Calculated properties

(001) ε1-Cu3Ge surface (Pmmn) / the study of adsorption in BEEF-vdW (on RPBE's structures) / BEEF-vdW ensemble uncertainty in the S adsorption energy 0.18 eV
(101) monoclinic Al3Cu6Zn surface (P2_1/m) / the study of adsorption in BEEF-vdW (on RPBE's structures) / BEEF-vdW ensemble uncertainty in the S adsorption energy 0.18 eV
(510) monoclinic Ni7Si3 surface (C2/m) / the study of adsorption in BEEF-vdW (on RPBE's structures) / BEEF-vdW ensemble uncertainty in the S adsorption energy 0.19 eV
Cu7Al (Fm-3m), (111) surface / the study of adsorption in BEEF-vdW (on RPBE's structures) / BEEF-vdW ensemble uncertainty in the S adsorption energy 0.17 eV